r2SCAN+rVV10 predicts that antipolar o-Hf₀.₅Zr₀.₅O₂ (Pbca) with 6.25% Sr cation substitution compensated by 3.12% vacancies on the O sublattice (epitaxially strained to the (111) plane of the polar phase at -2% biaxial strain, in its own lowest-energy orientation, single Hf₁₅Zr₁₅Sr₂O₆₂ SQS) has an average Bader charge per Sr atom of 1.60 e, an average Bader charge per Hf atom of 2.71 e, an average Bader charge per Zr atom of 2.67 e and an average Bader charge per O atom of -1.35 e.